Within DFT (r2SCAN), HfPdNi2Si4 (Pm) (+1.2% uniaxial strain along [001]) (remark: doubtful: it relaxed to a cell whose proportions differ from the given one's by over 8%) is found to have a density of states within about 0.2 eV of the Fermi level of 0.370 states/eV per atom, an energy relative to the unstrained cell of 0.513 meV/atom and a uniaxial stress, positive in tension of 1.233 GPa. Within r²SCAN-L, Fe8Al (I4/mmm) is found to have a density of states within about 0.2 eV of the Fermi level of 0.893 states/eV per atom, a spin polarisation near the Fermi level of -0.52 % and a largest spin moment on one atom of 2.252 μB. tetragonal WFe<sub>3</sub>Si<sub>2</sub> (P4/mmm, #123) (P = 12 GPa) was studied in hybrid DFT (HSE06), where its density of states within about 0.2 eV of the Fermi level equals 0.222 states/eV per atom. Within DFT-PBEsol, rhombohedral barium bismuthate (R-3, #148) is found to have a density of states within about 0.2 eV of the Fermi level of 0.098 states/eV per atom. Within hybrid DFT (HSE06), rhombohedral CuGeSbSe (R3m, #160) (same cell size and shape as CuGeAsSe) is found to have a density of states within about 0.2 eV of the Fermi level of 0.019 states/eV per atom. Within TPSS, hexagonal Mg<sub>2</sub>CoAl (P6<sub>3</sub>/mmc, #194) is found to have a density of states within about 0.2 eV of the Fermi level of 0.774 states/eV per atom. tetragonal Sr<sub>2</sub>PtPd<sub>3</sub>Ga<sub>4</sub> (P-4m2, #115) was studied in DFT (LDA), where its density of states within about 0.2 eV of the Fermi level equals 0.586 states/eV per atom. Within rev-vdW-DF2, NbSnS2Se2 (R3m) (at 3 GPa) is found to have a density of states within about 0.2 eV of the Fermi level of 0.675 states/eV per atom. hexagonal SrAuAs (P-6m2, #187) (+2.4% biaxial strain in (0001), no Poisson relaxation) was studied in DFT (r2SCAN), where its density of states within about 0.2 eV of the Fermi level equals 0.034 states/eV per atom, its energy relative to the unstrained cell equals 17.01 meV/atom and its mean in-plane stress, positive in tension equals 4.377 GPa. tetragonal Nb<sub>3</sub>Si<sub>2</sub> (P4/mbm, #127) (-0.8% isotropic strain within the (100) plane) was studied in MS1, where its density of states within about 0.2 eV of the Fermi level equals 0.637 states/eV per atom. Within DFT (r2SCAN), trigonal Nb<sub>2</sub>Ti<sub>3</sub>Mo<sub>4</sub> (P-3m1, #164) is found to have a density of states within about 0.2 eV of the Fermi level of 1.022 states/eV per atom, a shear modulus (Hill average) of 52.71 GPa, a Young's modulus (Hill average) of 144.3 GPa, an elastic constant C11 of 253.6 GPa, an elastic constant C12 of 150.1 GPa and an elastic constant C13 of 139.8 GPa. orthorhombic Lu<sub>3</sub>CP (Cmcm, #63) (same cell size and shape as Sc<sub>3</sub>CP) was studied in DFT (r2SCAN), where its density of states within about 0.2 eV of the Fermi level equals 0.605 states/eV per atom, its shear modulus (Hill average) equals 80.12 GPa, its Young's modulus (Hill average) equals 206.6 GPa, its Poisson's ratio (Hill average) equals 0.289, its longitudinal speed of sound in a polycrystal equals 4.882 km/s and its transverse speed of sound in a polycrystal equals 2.659 km/s. Within DFT (r2SCAN), cubic Pd<sub>2</sub>MnGa (Fm-3m, #225) (same cell size and shape as Co<sub>2</sub>MnGa) is found to have a density of states within about 0.2 eV of the Fermi level of 0.385 states/eV per atom, a mean Fermi velocity of 7.232 10⁵ m/s, a spin polarisation near the Fermi level of -21.26 %, an elastic constant C11 of 460.8 GPa, an elastic constant C12 of 464.6 GPa and an elastic constant C44 of 210.9 GPa. Within MS-B86bl, tetragonal Ni<sub>7</sub>GaAs<sub>2</sub> (I4/mmm, #139) is found to have a density of states within about 0.2 eV of the Fermi level of 0.428 states/eV per atom. IrPtAg3Al5 (P4mm) was studied in DFT (LDA), where its density of states within about 0.2 eV of the Fermi level equals 0.305 states/eV per atom. Within HSE12, tetragonal TiAu<sub>4</sub> (I4/m, #87) (+3% strain along [110], no Poisson relaxation) is found to have a density of states within about 0.2 eV of the Fermi level of 0.248 states/eV per atom, an energy relative to the unstrained cell of 8.776 meV/atom and a uniaxial stress, positive in tension of 5.324 GPa.